According to r2SCAN+rVV10, C10H16N2O8 [P-1] has an electron density-of-states effective mass of 6.3 m_e, an effective density of states in the conduction band at 300 K of 3.9e+20 cm⁻³, an energy distance from the lowest conduction band to the next of 0.54 eV, an effective mass of holes of 9.5 m_e, a hole density-of-states effective mass of 10 m_e and an effective density of states in the valence band at 300 K of 8.5e+20 cm⁻³.

At the r2SCAN level, Mg₃RhIr₂Ga₃ [#189] shows a shear modulus of 57.1 GPa, a Young modulus of 150 GPa, a Poisson coefficient of 0.31, a crystallographic density Dx of 9.18 g/cc, a bulk modulus (K) of 131 GPa and a universal anisotropy of 0.09.

At the r2SCAN level, Ba₂CuScO₄ [#123] shows an electron effective mass m* of 1.70 m_e.

At the r2SCAN level, Sc₄GeSbTe₂ [#10] shows a stiffness matrix element C44 of 54.5 GPa, a stiffness matrix element C55 of 52.3 GPa, a stiffness matrix element C66 of 44.9 GPa, a stiffness matrix element C15 of -13.1 GPa, a stiffness matrix element C25 of 14.4 GPa and a stiffness matrix element C35 of 0.2 GPa.